Calculations on a sheet of YHBrI (P63mc) (1 layer) with HSE06+D3 yield a calculated direct band gap of 4.469 eV.
With HSE06+D3(BJ), we obtain for a sheet of ThOI2 (R3m) (4 layers) a calculated direct band gap of 2.428 eV.
Calculations on the (11-20) surface plane of Y2CN2O2 (P-3m1) (7.4 Å thick film) with GGA-PBEsol yield a calculated direct band gap of 3.189 eV.
With HSE12, we obtain for the (010) surface plane of ordered In0.4Al0.6P0.2As0.8 (Cm) (8.2 Å thick film) a calculated direct band gap of 2.104 eV.
Calculations on Cd3S2Te (Imm2) with HSE yield a calculated direct band gap of 1.386 eV.
Calculations on the (11-20) surface plane of HgCaO2 (R-3m) (7.1 Å thick film) with HSE yield a calculated direct band gap of 4.096 eV.
With HISS+SOC, we obtain for Bi2Co2TaSc (Pmn2_1) a calculated direct band gap of 1.031 eV.
Calculations on the (11-20) surface plane of Al2In2BAs5 (R3m) (6.0 Å thick film) with HISS yield a calculated direct band gap of 0.840 eV.
With HSE, we obtain for the (11-20) surface plane of BiInTe2 (R-3m) (9.0 Å thick film) a calculated direct band gap of 0.717 eV.
With HSEsol, we obtain for the (10-10) surface of In3P2As (P63mc) (10.9 Å film) a calculated direct band gap of 1.411 eV.
Calculations on the (100) surface of K4H3F (I4/mmm) (5.5 Å film) with GGA-PBEsol yield a calculated direct band gap of 3.249 eV.
With r2SCAN+rVV10, we obtain for the (010) surface of Mg2TaN3 (C2/m) (13.9 Å film) a calculated direct band gap of 0.547 eV.
Calculations on the (010) surface plane of ordered AlP0.2As0.2Sb0.6 (Imm2) (4.2 Å thick film) with SOGGA yield a calculated direct band gap of 1.075 eV.
Calculations on the (10-10) surface plane of hexagonal cadmium selenide (3.7 Å thick film) with GGA-PBEsol yield a calculated direct band gap of 1.728 eV. Experiment gives bulk CdSe (P63mc) a band gap of 1.7 eV (bulk).
With HSE12s, we obtain for the (110) surface plane of AuV2S4 (Imm2) (12.3 Å thick film) a calculated direct band gap of 0.839 eV.
Calculations on the (100) surface of Ga3Al2P4Sb (Imm2) (7.9 Å film) with HSE yield a calculated direct band gap of 1.586 eV.